Computed values

Task: estimate the r2SCAN+rVV10 result for P21/c HfO2 co-doped with 12.5% V on the cation sublattice and 6.25% N on the anion sublattice (stress-free, one quasi-random Hf28V4O60N4 cell).
Answer: Bader charge of V (average) 2.19 e, Bader charge of Hf (average) 2.71 e, Bader charge of O (average) -1.33 e and Bader charge of N (average) -1.18 e

Q: What does r2SCAN+rVV10 give for tetragonal ZrO2 (P42/nmc) with cation sites 12.5% occupied by V and 3.12% vacant as charge compensation (stress-free, one quasi-random Zr27V4O64 cell) (remark: the tetragonal cell is distorted, and is tetragonal only on average)?
A: The Bader charge of V (average) is 2.32 e, the Bader charge of Zr (average) is 2.69 e and the Bader charge of O (average) is -1.28 e.

Task: estimate the r2SCAN+rVV10 result for polar o-HfO2 (Pca2_1) with a cation sublattice that is 12.5% V and 3.12% vacant, the vacancies compensating the V (stress-free, one quasi-random Hf27V4O64 cell).
Answer: Bader charge of V (average) 2.34 e, Bader charge of Hf (average) 2.73 e and Bader charge of O (average) -1.30 e

Q: What does DFT-r2SCAN give for hexagonal V2AlC (vanadium aluminum carbide) [P63/mmc]?
A: The mean Bader charge on vanadium is 1.00 e, the mean Bader charge on aluminum is -0.28 e and the mean Bader charge on carbon is -1.73 e.

Q: What does r2SCAN+rVV10 give for P21/c Hf0.5Zr0.5O2 co-doped with 6.25% V on the cation sublattice and 3.12% N on the anion sublattice (stress-free, one quasi-random Hf15Zr15V2O62N2 cell)?
A: The Bader charge of V (average) is 2.16 e, the Bader charge of Hf (average) is 2.72 e, the Bader charge of Zr (average) is 2.68 e, the Bader charge of O (average) is -1.34 e and the Bader charge of N (average) is -1.13 e.